First-principles data

non-crystalline Si3N4 with areal densities of 4.3 F and 4.3 NH per square nanometre, reaction N-H* + Ru(dmbd)(CO)3 → N-Ru(CO)3(dmbd·H)* (Ru(dmbd)(CO)3 = tricarbonyl(2,3-dimethylbutadiene)ruthenium), 1.16 nm² supercell; rev-vdW-DF2//r²SCAN+rVV10 (remark: not checked against measurements; its edge-sharing tetrahedra may be unusually reactive; one patch of a glass that a learned potential made; the slab has a lower form); ΔE_rxn (separated reactants → adsorbed products): -0.02 eV